Simulation summary

Q: What does r²SCAN+rVV10 give for RbBiS2 in R-3m?
A: The formation energy per atom is -0.93 eV atom⁻¹.

Task: estimate the DFT-r2SCAN result for TiNb<sub>2</sub> in P-3m1, trigonal.
Answer: Allen-Dynes logarithmic average frequency ω<sub>ln</sub> calculated with the r2SCAN functional 14.7 meV, London magnetic penetration depth of the defect-free crystal from r2SCAN 59 nm, coherence length ξ of the defect-free superconductor calculated with the r2SCAN functional 9 nm, superconducting gap variation over the Fermi surface (r2SCAN) 16 % and r2SCAN-calculated λ × mean-squared phonon energy 421 meV²

Q: What does DFT-PBEsol give for Ba<sub>2</sub>Sr<sub>2</sub>Hg in I4/mmm, tetragonal (wavelength: 555, thickness: 10)?
A: The 555 nm reflectivity contrast between light polarizations is 13 points.

Q: What does DFT-r2SCAN give for Sr<sub>14</sub>C<sub>38</sub>P<sub>7</sub> in P-3, trigonal (wavelength: 633, thickness: 10)?
A: The CIE a* is -5, the b* is 0.00, the C* (CIE L*C*h) is 5, the fraction of incident solar radiation absorbed by a flat surface is 60 %, the daylight transmittance at a film thickness of 10 nm is 73 % and the width of the photon-energy interval showing hyperbolic behaviour is 1.33 eV.